Simulation summary

At the DFT-r2SCAN level, CuRuO4 (space group I41md) shows a bulk modulus B of 204 GPa.
At the r²SCAN+rVV10 level, the (110) surface plane of CaMn2F6 (space group P42/mnm, no. 136) shows an EA (semi-local DFT) of 2.72 eV and an ionisation potential from a semi-local functional of 5.98 eV.
At the DFT-r2SCAN level, BaNi2Al5 (space group Immm, no. 71) shows a magnetization M of 0.0 μB/atom.
At the DFT-HSE06 level, ordered Cd0.25Zn0.75O (space group P3m1, no. 156) shows an electron complexity factor (HSE06) of 1, an effective mass m* of electrons along the axis of smallest mass from the HSE06 hybrid functional of 0.23 m_0, a largest principal electron effective mass (HSE06) of 0.25 m_0, a min[E_CB2(k) − E_CB1(k)] for k near the CBM (HSE06) of 2.36 eV, an assured electron Fermi-surface complexity factor Nv*K* at the HSE06 level of 1 and an assured electron density-of-states effective mass (HSE06) of 0.24 m_0.
At the DFT-r2SCAN level, Cs2S2O6 (space group P63mc, no. 186) shows a formation enthalpy of -1.8 eV atom⁻¹.
According to r²SCAN+rVV10, Ag2BeGeS4 (space group I-4, no. 82) has an elongation of the Wulff polyhedron of 1.08, an equilibrium morphology flatness of 1, a percentage of total facet area from the dominant form in the equilibrium morphology of 60 %, a mean specific surface energy of the Wulff polyhedron of 0.64 J/m^2, a formation energy ΔEf for a 5 nm crystallite of -0.430 eV atom⁻¹ and an equilibrium morphology sphericity of 0.93.
At the r²SCAN (on a learned potential's structures, which DFT didn't relax again where its forces were small, with any size correction from that potential's own relaxations) level, ordered Ba0.5Sr0.5O (space group I41/amd, no. 141) (ion: O, by: vacancy, directions: 1) shows an O vacancy migration barrier along the lowest-energy path of 0.48 eV.
According to RPA on RPBE's orbitals, for r²SCAN's lowest face, CrB-type NbB (space group Cmcm, no. 63) has a surface energy γ (RPA) of 3.44 J/m^2.
At the DFT-r2SCAN level, Nb2W3Mo2 (space group I4/mmm, no. 139) shows a theoretical density of 13.48 g/cm³, an E_compound − E_competing phases of 20 meV/atom, a cohesive energy per atom of 6.94 eV atom⁻¹ and a DOS at the Fermi level of 0.46 per eV per atom.
At the DFT-r2SCAN level, CeCo3Ga2 (space group P-62m, no. 189) shows a theoretical density of 8.26 g/cm³, an E_compound − E_competing phases of 66 meV/atom, a cohesive energy per atom of 4.27 eV atom⁻¹ and a DOS at the Fermi level of 0.97 per eV per atom.
At the DFT-r2SCAN level, LaCuSn (space group P63/mmc, no. 194) shows a modulus of rigidity of 43 GPa and a Young's modulus E of 108 GPa.
According to r²SCAN+rVV10, SrMg6Al2 (space group R-3m) has a formation enthalpy of 0.0 eV atom⁻¹.
According to DFT-PBEsol, TbNi4Cu (space group Cmmm, no. 65) has a theoretical density of 9.56 g/cm³ and a DOS at the Fermi level of 0.86 per eV per atom.
At the r²SCAN+rVV10 level, the (102) surface plane of La3PtSn (space group Pnma, no. 62) shows an E_vac − EF of 3.2 eV.
At the r²SCAN+rVV10 level, LuIn2 (space group Cmmm, no. 65) shows a formation enthalpy of -0.5 eV atom⁻¹.
According to r²SCAN, at 300 K with vibrations, Cu4Si (space group I4/m, no. 87) has a vibrationally corrected r²SCAN volume at 300 K of 11.76 A^3/atom.
At the r²SCAN+rVV10 level, Sc3SiS2 (space group Immm, no. 71) shows an elongation of the Wulff polyhedron of 1.02, an equilibrium morphology flatness of 1.008, a mean specific surface energy of the Wulff polyhedron of 0.92 J/m^2, a formation energy ΔEf for a 5 nm crystallite of -1.575 eV atom⁻¹ and an equilibrium morphology sphericity of 0.82.
At the DFT-r2SCAN level, CaPtIn2 (space group Cmcm, no. 63) shows a modulus of rigidity of 33 GPa and a Young's modulus E of 87 GPa.
At the DFT-r2SCAN level, Y2Sc3Pd4Si6 (space group Immm, no. 71) shows a volume of 18 A^3/atom.
According to DFT-r2SCAN, the (103) surface plane of GdZrCu4Si4 (space group P4/mmm, no. 123) has an E_vac − EF of 4.2 eV.
At the DFT-r2SCAN level, the (101) surface of CaAuCd (space group Pnma) shows an E_vac − EF of 3.1 eV.
According to DFT-r2SCAN, the (100) surface plane of Y5Pd2Te2 (space group Cmce, no. 64) has a ΔE_ads of undissociated CH4 at the r²SCAN level of -0.12 eV.
At the DFT-r2SCAN level, BaMn2P2 (space group I4/mmm, no. 139) shows a theoretical density of 4.82 g/cm³, an E_compound − E_competing phases of -225 meV/atom and a cohesive energy per atom of 4.10 eV atom⁻¹.
At the DFT-r2SCAN level, the (116) surface plane of Ca2Pt7ZnP3 (space group I-4m2, no. 119) shows a surface energy per unit area of 1.1 J/m^2.